Computed values

Formula & Space group & Case & Method & Result & lab value \\
\hline
Al$_{2}$B$_{3}$N$_{3}$P$_{2}$ & #8 & at 5 GPa & r2SCAN & unit cell dimension a 9.693 Å; b 3.042 Å; unit-cell parameter c 7.486 Å; density 3.205 g/cc; average nearest-neighbor distance ⟨d$_{NN}$⟩ 1.702 Å; shortest bond length from Al to its first coordination sphere 1.862 Å & - \\
Ti$_{6}$AlSiC$_{4}$ & #187 & +2% biaxial strain in the (0001) plane & r2SCAN & unit cell dimension a 3.130 Å; unit-cell parameter c 17.96 Å; density 4.255 g/cc; average nearest-neighbor distance ⟨d$_{NN}$⟩ 2.235 Å; shortest bond length from Si to its first coordination sphere 2.708 Å; largest Si–ligand distance in the first coordination shell 2.708 Å & unstrained Ti3Si0.5Al0.5C2 (alloy, P63/mmc): density 4.35 g/cm³ (polycrystal, 298 K) \\
HfWO5 & Pmn21 & - & PBEsol & unit cell dimension a 3.835 Å; b 3.903 Å; unit-cell parameter c 13.21 Å; density 7.430 g/cc; average nearest-neighbor distance ⟨d$_{NN}$⟩ 1.893 Å; shortest bond length from Hf to its first coordination sphere 1.966 Å & - \\
PbSnSTe & #25 & -1% biaxial strain in the (001) plane & LDA & unit cell dimension a 4.218 Å; b 6.008 Å; unit-cell parameter c 4.548 Å; density 6.996 g/cc; average nearest-neighbor distance ⟨d$_{NN}$⟩ 2.867 Å; shortest bond length from S to its first coordination sphere 2.713 Å & - \\
Ti2SiGe & P-6m2 & - & PBEsol & unit cell dimension a 3.476 Å; unit-cell parameter c 6.466 Å; density 4.821 g/cc; average nearest-neighbor distance ⟨d$_{NN}$⟩ 2.567 Å; shortest bond length from Ti to its first coordination sphere 2.556 Å; largest Ti–ligand distance in the first coordination shell 2.599 Å & - \\
B$_{4}$N$_{3}$P & #166 & - & r2SCAN+D3(BJ) & unit cell dimension a 5.148 Å; unit-cell parameter c 23.19 Å; density 2.176 g/cc; average nearest-neighbor distance ⟨d$_{NN}$⟩ 1.509 Å; shortest bond length from B to its first coordination sphere 1.455 Å; largest B–ligand distance in the first coordination shell 1.484 Å & - \\
WPCl & P-6m2 & at 1 GPa & PBE+D3(BJ) & unit cell dimension a 3.002 Å; unit-cell parameter c 12.81 Å; density 8.313 g/cc; average nearest-neighbor distance ⟨d$_{NN}$⟩ 2.500 Å & - \\
Hf$_{2}$CoPt$_{3}$Si$_{4}$ (hafnium cobalt platinum silicide) & #115 & +3% biaxial strain in the (001) plane & PBE & unit cell dimension a 4.021 Å; unit-cell parameter c 9.798 Å; density 11.67 g/cc; average nearest-neighbor distance ⟨d$_{NN}$⟩ 2.474 Å; shortest bond length from Hf to its first coordination sphere 3.038 Å; largest Hf–ligand distance in the first coordination shell 3.256 Å & - \\